Calculated properties

According to rev-vdW-DF2//r²SCAN+rVV10, the reaction RuO4 → RuO3* + O* at a full inhibitor layer of thiophene (bound by thiophene → C4H4S*; 2.5 per nm²), less one molecule per cell, on bare Ru(0001) (1.57 nm² cell) (remark: not checked against measurements; an unconfirmed saddle; other bonds change too) has an energy of the transition state with respect to the separated reactants of -3.70 eV and a ΔE‡ shift of the TS level by the inhibitor (inhibited − uninhibited, best site on each) of 0.83 eV.

At the HSE06-D3(BJ)//r²SCAN+rVV10 level, the etch step (*O)3SnF + HF(g) → (*O)2SnF2···*OH (HF adding across the Sn-O back bond; Sn in place of the reacting Si atom) on single-silanol-terminated (101) surface of α-cristobalite SiO2 with a hydroxyl density of 4.9 nm⁻² (1.63 nm² surface cell) (remark: r2SCAN+rVV10 missed its lab check on barriers) shows an energy of the transition state with respect to the infinitely separated reactants of -0.21 eV and a reverse barrier height of 0.51 eV.

At the rev-vdW-DF2 on r²SCAN+rVV10 geometries level, the reaction Si-O + HF → Si-F + H-O of one molecule with one Si-O bond in amorphous Si40O70 (SiOₓ, x = 1.75) (a single typical 1.62 Å bond between the attacked Si (bound to 4 O) and the leaving O (bound to 2 Si, bond angle 135°)) (remark: barely checked against measurements; the glass is a bond-switching model; probably about 0.2 eV too low, to judge by coupled cluster on molecules; the attacked bond doesn't fully break; a higher saddle may lie on the way) shows a ΔE‡ (relative to the separated gas molecule and glass) of 1.02 eV and an activation energy relative to the molecule's lowest-energy state next to the bond of 1.43 eV.

According to r²SCAN on r²SCAN+rVV10 geometries, the reaction Si-C + NH3 → Si-NH2 + H-C of one molecule with one Si-C bond in hydrogenated amorphous silicon carbonitride (SiCN:H) with 21% H (modelled as Si46N32C26H28) (at one 1.9 Å bond picked as typical, with the attacked Si bonded to 2 N and 2 C, and the leaving C to 2 H and 2 Si at angles of 107°, 110° and 112° to the bond) (remark: barely checked against measurements; the glass is a bond-switching model; this glass's gap and easiest reactions may be those of defects; probably about 0.2 eV too low, to judge by coupled cluster on molecules; the highest of 2 saddles; a higher saddle may lie on the way) has a ΔE‡ (relative to the separated gas molecule and glass) of 2.80 eV.

At the ωB97M-V//r²SCAN+rVV10 level, the reaction O-H* + Mo(MeCp)(CO)2(NO) → O-Mo(CO)2(NO)* + MeCpH (Mo(MeCp)(CO)2(NO) = dicarbonyl(methylcyclopentadienyl)(nitrosyl)molybdenum) at a full inhibitor layer of acetic acid (bound by AcOH + OH* → C2H3O2* + H2O; 5.4 per nm²), less one molecule per cell, on amorphous Al2O3 film surface with an areal OH density of 7.2/nm² (1.11 nm² supercell) (remark: not checked against measurements; a higher saddle may lie on the way; an unconfirmed saddle; one patch of a glass that a learned potential made; the reference layer relaxed to a lower form; the slab has a lower form) shows an energy of the transition state with respect to the separated reactants of 2.24 eV, an energy barrier with respect to the adsorbed state of 3.30 eV and a ΔE‡ shift of the TS level by the inhibitor (inhibited − uninhibited, best site on each) of 1.62 eV.

At the PBE0-D3(BJ) on r²SCAN+rVV10 geometries level, the reaction Si-C + H2 → Si-H + H-C of one molecule with one Si-C bond in organosilicate glass (SiCOH) with 25% of the bridging O atoms replaced by CH2 (Si32C16O48H32 supercell) (lowest-lying among such bonds considered) (remark: barely checked against measurements; the glass is a bond-switching model; probably about 0.2 eV too low, to judge by coupled cluster on molecules) shows a ΔE‡ (relative to the separated gas molecule and glass) of 2.59 eV.

At the HSE06-D3(BJ)//r²SCAN+rVV10 level, the reaction N-H* + RuCp2 → N-Ru(C5H5)* + CpH (RuCp2 = bis(cyclopentadienyl)ruthenium) at a full inhibitor layer of acetylacetone (enol) (bound by Hacac + NH2* → C5H7O2* + NH3; 3.4 per nm²), less one molecule per cell, on amorphous Si3N4 with 4.3 NH2 and 4.3 NH per nm² (1.16 nm² cell) (remark: not checked against measurements; its edge-sharing tetrahedra may be unusually reactive; one patch of a glass that a learned potential made; the slab has a lower form) shows an energy of the transition state with respect to the separated reactants of 3.34 eV, an energy barrier with respect to the adsorbed state of 4.08 eV, a ΔE‡ shift of the TS level by the inhibitor (inhibited − uninhibited, best site on each) of 1.48 eV, a reaction energy to the adsorbed products, relative to the separated reactants of 2.61 eV and a ΔE_r for non-interacting reactants going to non-interacting products of 2.70 eV.

At the optB88-vdW//r²SCAN+rVV10 level, the reaction HfCpCl3 → Hf(C5H5)Cl2* + Cl* (HfCpCl3 = trichloro(cyclopentadienyl)hafnium) at a full inhibitor layer of acetylacetone (enol) (bound by Hacac → C5H7O2* + ½ H2; 2.7 per nm²) on clean copper (111) surface (1.48 nm² supercell) (remark: not checked against measurements; a higher saddle may lie on the way; the inhibitors move aside, over an unknown barrier) shows an energy of the transition state with respect to the separated reactants of 0.39 eV, an energy barrier with respect to the adsorbed state of 1.19 eV and a ΔE‡ shift of the TS level by the inhibitor (inhibited − uninhibited, best site on each) of 1.02 eV.

At the ωB97M-V//r²SCAN+rVV10 level, the reaction O-H* + HfCl4 → O-HfCl3* + HCl at a full inhibitor layer of 3-hexyne (bound by hexyne + H* → C6H11*; 2.5 per nm²), less one molecule per cell, on amorphous HfO2 film surface with an areal OH density of 6.7/nm² (1.19 nm² supercell) (remark: not checked against measurements; one patch of a glass that a learned potential made) shows an energy of the transition state with respect to the separated reactants of -1.37 eV, an energy barrier with respect to the adsorbed state of 0.70 eV, a ΔE‡ shift of the TS level by the inhibitor (inhibited − uninhibited, best site on each) of 0.23 eV, a reaction energy to the adsorbed products, relative to the separated reactants of -2.00 eV and a ΔE_r for non-interacting reactants going to non-interacting products of -1.52 eV.

According to optB88-vdW//r²SCAN+rVV10, the reaction Mo(PhEt)2 → C16H19Mo* + H* (by C-H scission, on the surface's metal atoms; Mo(PhEt)2 = bis(ethylbenzene)molybdenum) at a full inhibitor layer of acetylacetone (enol) (bound by Hacac → C5H7O2* + ½ H2; 3.4 per nm²), less one molecule per cell, on bare TiN(100) (1.78 nm² cell) (remark: not checked against measurements; its electronic state is in doubt) has an energy of the transition state with respect to the separated reactants of 1.16 eV, an energy barrier with respect to the adsorbed state of 2.12 eV and a ΔE‡ shift of the TS level by the inhibitor (inhibited − uninhibited, best site on each) of 1.27 eV.

According to rev-vdW-DF2//r²SCAN+rVV10, the reaction MoOF4 → MoF4* + O* at a full inhibitor layer of (dimethylamino)trimethylsilane (bound by SiMe3(NMe2) → SiC5H14N* + ½ H2; 2.0 per nm²), less one molecule per cell, on clean tungsten (110) surface (1.48 nm² supercell) (remark: not checked against measurements; from a constrained structure, not a true saddle; its electronic state is in doubt) has an energy of the transition state with respect to the separated reactants of -4.17 eV and a ΔE‡ shift of the TS level by the inhibitor (inhibited − uninhibited, best site on each) of -0.58 eV.

At the r²SCAN+rVV10 level, the reaction Si-CH3 + H2O → Si-OH + CH4 of one molecule with one Si-CH3 bond in carbon-doped oxide (SiCOH) with two CH3 for every three Si (amorphous Si27C18O45H54 model) (attack on Si bonded to 3 O and 1 C, cleaving one typical 1.83 Å bond to C that carries 3 H and 1 Si, at 108°, 111° and 113° to that bond) (remark: barely checked against measurements; the glass is a bond-switching model; probably about 0.2 eV too low, to judge by coupled cluster on molecules) shows a ΔE‡ (relative to the separated gas molecule and glass) of 1.78 eV and an activation energy relative to the molecule's lowest-energy state next to the bond of 2.27 eV.

According to PBE0-D3(BJ) on r²SCAN+rVV10 geometries, the reaction B-O + HF → B-F + H-O of one molecule with one B-O bond in amorphous Si30B8O72 (borosilicate glass, 4 B : 15 Si) (for cleavage of one typical 1.36 Å bond between the B under attack (bound to 3 O) and the departing O (bound to 1 B and 1 Si, bond angle 145°)) (remark: barely checked against measurements; the glass is a bond-switching model; probably about 0.2 eV too low, to judge by coupled cluster on molecules; the attacked bond doesn't fully break) has a ΔE‡ (relative to the separated gas molecule and glass) of 0.76 eV and an activation energy relative to the molecule's lowest-energy state next to the bond of 1.14 eV.

According to rev-vdW-DF2//r²SCAN+rVV10, the reaction Mo(PhEt)2 → C16H19Mo* + H* (by C-H scission; Mo(PhEt)2 = bis(ethylbenzene)molybdenum) at a full inhibitor layer of acetylacetone (enol) (bound by Hacac → C5H7O2* + ½ H2; 3.3 per nm²) on clean molybdenum (110) surface (1.54 nm² supercell) (remark: not checked against measurements) has an energy of the transition state with respect to the separated reactants of 1.78 eV, an energy barrier with respect to the adsorbed state of 2.42 eV, a ΔE‡ shift of the TS level by the inhibitor (inhibited − uninhibited, best site on each) of 4.87 eV and a reaction energy to the adsorbed products, relative to the separated reactants of 0.92 eV.

According to rev-vdW-DF2//r²SCAN+rVV10, the reaction Ru(tmm)(CO)3 → Ru(tmm)(CO)2* + CO* (Ru(tmm)(CO)3 = tricarbonyl(trimethylenemethane)ruthenium) at a full inhibitor layer of aniline (bound by aniline → C6H6N* + ½ H2; 2.0 per nm²), less one molecule per cell, on clean cobalt (0001) surface (1.47 nm² supercell) (remark: not checked against measurements; from a constrained structure, not a true saddle) has an energy of the transition state with respect to the separated reactants of -3.43 eV and a ΔE‡ shift of the TS level by the inhibitor (inhibited − uninhibited, best site on each) of -1.02 eV.

At the PBE0-D3(BJ) on r²SCAN+rVV10 geometries level, the reaction Si-O + HF → Si-F + H-O of one molecule with one Si-O bond in non-crystalline MgSiO3 (at one typical 1.7 Å bond of the attacked SiO4 unit, leaving O shared by 2 Si and 1 Mg, its other bonds at 110° and 111° to this one) (remark: barely checked against measurements; a learned potential made the glass; other bonds change too; probably about 0.2 eV too low, to judge by coupled cluster on molecules; the search is unsure in glasses with a metal) shows a ΔE‡ (relative to the separated gas molecule and glass) of 1.60 eV and an activation energy relative to the molecule's lowest-energy state next to the bond of 0.24 eV.

According to rev-vdW-DF2 on r²SCAN+rVV10 geometries, the reaction Si-H + HF → Si-F + H2 of one molecule with one Si-H bond in hydrogenated a-SiC containing 42 atom % H (Si40C44H60 supercell) (one typical site, r(Si–H) = 1.48 Å, CN of attacked Si = 1 H + 3 C, CN of leaving H = 1 Si) (remark: barely checked against measurements; the glass is a bond-switching model; probably about 0.2 eV too low, to judge by coupled cluster on molecules) has a ΔE‡ (relative to the separated gas molecule and glass) of 1.44 eV and an activation energy relative to the molecule's lowest-energy state next to the bond of 1.74 eV.

At the rev-vdW-DF2 on r²SCAN+rVV10 geometries level, the reaction Si-O + H2 → Si-H + H-O of one molecule with one Si-O bond in non-crystalline Si2N2O (for one reaction site picked to give a low-energy product, where O joining 2 Si at 89° is displaced from Si bonded to 3 O and 1 N, breaking a 1.68 Å bond) (remark: barely checked against measurements; a learned potential made the glass; probably about 0.2 eV too low, to judge by coupled cluster on molecules) shows a ΔE‡ (relative to the separated gas molecule and glass) of 2.33 eV and an activation energy relative to the molecule's lowest-energy state next to the bond of 1.99 eV.